Simulation summary

amorphous In-Zn oxide (In:Zn = 1:1), In atom (bonded to 6 O at 2.10 to 2.22 Å), defect-free, quenched sample 7 by HSE06 on r2SCAN geometries (remark: such values missed their lab check, which had only other elements; a learned potential made the glass) → C_Q(¹¹⁵In) 109 MHz
non-crystalline In–Ga–Zn oxide with [In]:[Ga]:[Zn] = 2:3:1, In atom (bonded to 6 O and 1 H; to 6 O without the defect; 2.32 Å from the defect) at interstitial H (charge -1; as H on metal; nearest metals Zn at 1.7 Å, Ga at 2.0 Å, In at 2.2 Å, In at 2.3 Å and Zn at 2.9 Å) by LAK on r2SCAN geometries (remark: such values missed their lab check, which had only other elements; a learned potential made the glass; usually not the lowest form at this charge) → C_Q(¹¹⁵In) -273 MHz
amorphous oxide of In and Ga in the atomic ratio 3:1, In atom (neighbours O at 2.07, 2.11, 2.16 and 2.20 Å; H at 1.79 Å; nearest metal In at 3.36 Å; 1.79 Å from the defect) at interstitial H (charge -1; as H on metal; nearest metals In at 1.8 Å, In at 1.9 Å, In at 3.0 Å, In at 3.1 Å and In at 3.1 Å) by LAK on r2SCAN geometries (remark: such values missed their lab check, which had only other elements; a learned potential made the glass; usually not the lowest form at this charge) → C_Q(¹¹⁵In) -132 MHz, asymmetry η_Q of the quadrupole coupling tensor 0.68
amorphous In-Ga-Zn oxide (In:Ga:Zn = 5:1:3), In atom (bonded to 5 O; 3.52 Å from the defect) at interstitial H (charge -1; as a hydroxyl; nearest metals Zn at 2.4 Å, Zn at 2.5 Å, In at 2.7 Å, In at 3.0 Å and Zn at 3.1 Å) by LAK on r2SCAN geometries (remark: such values missed their lab check, which had only other elements; a learned potential made the glass; it may ionize in a larger cell; metals trap two of the electrons, and in HSE06 such forms are almost never as stable as charge +1; the sign means little, as η is near 1) → C_Q(¹¹⁵In) 138 MHz